SiH2ClI [Pna2_1]; r2SCAN+D3(BJ); mean atomic volume 23.9 A^3/atom
Pt4Cd3Al [I4/mmm]; r2SCAN meta-GGA; mean atomic volume 16.4 A^3/atom
LiNbIrAl [F-43m]; r2SCAN meta-GGA; mean atomic volume 14.5 A^3/atom
Pd6CoPtNi4 [Amm2]; PET-OMat-S (machine-learned potential); mean atomic volume 13.6 A^3/atom